At the PBEsol level, monoclinic ruthenium platinum nickel germanide (RuPt₂NiGe₄) in Pm, no. 6 shows a shortest Ru–neighbor distance in the first coordination shell of 2.475 angstrom and a longest Ru–X distance (X = first-shell neighbor) of 3.006 angstrom. At the PBE level, monoclinic intermetallic RuCo₄Cu in C2/m, no. 12 shows a shortest Ru–neighbor distance in the first coordination shell of 2.527 angstrom and a longest Ru–X distance (X = first-shell neighbor) of 2.555 angstrom.